We ran RPBE on r²SCAN geometries on one impact of a neutral 50 eV Ar atom on Si(100)-(2×1):Cl with one Cl per dimer Si atom (incident along the normal, aimed at a point 0.1 Å from the highest atom, which is Cl, on a line that passes 0.10 Å from Cl 1.9 Å above the top and 0.67 Å from Si at the top, slab at 0 K) (remark: not checked against measurements; one trajectory, not a mean) and found that its lasting energy change (of the relaxed slab and whatever left it, at rest, over the untouched slab and the free projectile) is 9.10 eV.